First-principles data

ωB97M-V//ωB97X-D3(BJ) run on gaseous CHF2Cl, name: chlorodifluoromethane finished: proportion of Cl 3p character in the extra electron's orbital at the fragmented anion geometry = 79 %, proportion of C 2p character in the extra electron's orbital at the fragmented anion geometry = 13 %, proportion of F 2p character in the extra electron's orbital at the fragmented anion geometry = 5 %, √⟨r²⟩ for the orbital holding the added electron in the fragmented anion = 1.9 Å